Within DFT (r2SCAN), Ni2CrS4 (Imma) is found to have a mean voltage with Li down to 0.05 V of 1.66 V, a capacity for Li down to 0.05 V of 720 mAh/g and a change of volume with Li down to 0.05 V of 95 %. Ta<sub>2</sub>WO<sub>8</sub> (No. 8) was studied in DFT (r2SCAN), where its mean voltage with Li down to 0.05 V equals 1.05 V, its capacity for Li down to 0.05 V equals 636 mAh/g and its change of volume with Li down to 0.05 V equals 60 %. Within r²SCAN+rVV10, Sc5Zr2S8 (I4/mmm) is found to have a mean voltage with Li down to 0.05 V of 0.25 V, a capacity for Li down to 0.05 V of 646 mAh/g and a change of volume with Li down to 0.05 V of 92 %. Within DFT (r2SCAN), Cu4Ti3O8 (R-3m) is found to have a mean voltage with Li down to 0.05 V of 0.97 V, a capacity for Li down to 0.05 V of 816 mAh/g and a change of volume with Li down to 0.05 V of 63 %. CuVO<sub>2</sub> (No. 166) was studied in DFT (r2SCAN), where its mean voltage with Li down to 0.05 V equals 0.90 V, its capacity for Li down to 0.05 V equals 823 mAh/g and its change of volume with Li down to 0.05 V equals 86 %. Within DFT (r2SCAN), Nb<sub>2</sub>WO<sub>8</sub> (No. 8) is found to have a mean voltage with Li down to 0.05 V of 1.14 V, a capacity for Li down to 0.05 V of 862 mAh/g and a change of volume with Li down to 0.05 V of 58 %. Within DFT (r2SCAN), Cu<sub>2</sub>Sc<sub>3</sub>S<sub>3</sub> (No. 139) is found to have a mean voltage with Li down to 0.05 V of 0.34 V, a capacity for Li down to 0.05 V of 449 mAh/g and a change of volume with Li down to 0.05 V of 69 %. Within DFT (r2SCAN), V<sub>2</sub>MoO<sub>8</sub> (No. 12) is found to have a mean voltage with Li down to 0.05 V of 1.39 V, a capacity for Li down to 0.05 V of 1316 mAh/g and a change of volume with Li down to 0.05 V of 70 %. Within r²SCAN+rVV10, Ta<sub>2</sub>O<sub>3</sub> (No. 148) is found to have a mean voltage with Li down to 0.05 V of 0.79 V, a capacity for Li down to 0.05 V of 392 mAh/g and a change of volume with Li down to 0.05 V of 60 %. Sc<sub>2</sub>Zr<sub>3</sub>S<sub>5</sub> (No. 187) was studied in r²SCAN+rVV10, where its mean voltage with Li down to 0.05 V equals 0.26 V, its capacity for Li down to 0.05 V equals 512 mAh/g and its change of volume with Li down to 0.05 V equals 95 %.